Calculated properties

bilayer α-In$_2$Se$_3$ with oppositely polarized layers (tetrahedral sides inward) sliding from AcBbA BcCaB into AcBbA CaAbC registry, ε$_{biaxial}$ = +1%, registry given bottom first, anions in caps
functional: rev-vdW-DF2
remark: not checked against measurements; a layer's own planes slip at some shifts, so it may keep its form only by symmetry; sensitive to the choice of valence shells; a change to the β form may be easier than sliding
sliding energy barrier: 21.85 meV per unit cell
areal sliding energy barrier: 1.503 meV/Å^2

2L BN (parallel stacking, Ab Bc → Ab Ca sliding), compressed along the stacking direction at 8 GPa, stacking written bottom first, anions in caps
functional: optB86b-vdW
remark: not checked against measurements; sensitive to the choice of valence shells
sliding energy barrier: 13.64 meV per unit cell
areal sliding energy barrier: 2.500 meV/Å^2
maximum lateral force per unit area during interlayer sliding: 856 MPa

a bilayer of α-In2Se3-type Ga2S3 (fourfold side down) sliding from AbBcA BaAcB to AbBcA CbBaC stacking, sites lettered from the bottom, anions in capitals
functional: optB86b-vdW
remark: not checked against measurements; sensitive to the choice of valence shells; a change to the β form may be easier than sliding
sliding barrier (out of AbBcA BaAcB stacking): 15.83 meV per unit cell
sliding barrier per area (out of AbBcA BaAcB stacking): 1.403 meV/Å²
sliding barrier (out of AbBcA CbBaC stacking): 13.95 meV per unit cell

parallel-aligned MoS$_2$ bilayer undergoing in-plane interlayer translation from AbA BcB to AbA CaC registry, compressed along the stacking direction at 8 GPa, stacking written bottom first, anions in caps
functional: optB86b-vdW
remark: not checked against measurements; sensitive to the choice of valence shells
sliding energy barrier: 59.75 meV per unit cell
areal sliding energy barrier: 6.905 meV/Å^2
maximum lateral force per unit area during interlayer sliding: 1890 MPa

bilayer of α-In2Se3-type In2S3 (fourfold side down) sliding from AbBcA BcCaB to AbBcA CaAbC stacking, stacking notation starts at the bottom, capitals mark anions
functional: optB86b-vdW
remark: not checked against measurements; rough, as the gap is nearly or fully closed; a layer's own planes slip at some shifts, so it may keep its form only by symmetry; sensitive to the choice of valence shells; a change to the β form may be easier than sliding
sliding barrier (out of AbBcA BcCaB stacking): 23.46 meV per unit cell
sliding barrier per area (out of AbBcA BcCaB stacking): 1.798 meV/Å²
sliding barrier (out of AbBcA CaAbC stacking): 18.98 meV per unit cell

a parallel bilayer of H-WTe2 on H-MoTe2 sliding from AbA BcB to AbA CaC stacking, sites lettered from the bottom, anions in capitals, strained to a common lattice
functional: r²SCAN+rVV10
remark: not checked against measurements
barrier to in-plane interlayer translation out of AbA CaC stacking: 19.12 meV per unit cell
sliding barrier per area (initial stacking AbA CaC): 1.763 meV/Å^2
sliding barrier (out of AbA BcB stacking): 17.14 meV per unit cell
maximum interlayer shear stress for sliding out of AbA CaC stacking: 431 MPa

parallel bilayer of GaSe-type AlS on H-MoTe2 sliding from AbA BccB to AbA CaaC stacking, stacking notation starts at the bottom, capitals mark anions, common in-plane lattice imposed on the layers
functional: r²SCAN+rVV10
remark: not checked against measurements
sliding barrier (out of AbA BccB stacking): 16.60 meV per unit cell
sliding barrier per area (out of AbA BccB stacking): 1.524 meV/Å²
sliding barrier (out of AbA CaaC stacking): 8.73 meV per unit cell
peak interlayer shear stress (out of AbA BccB stacking): 343 MPa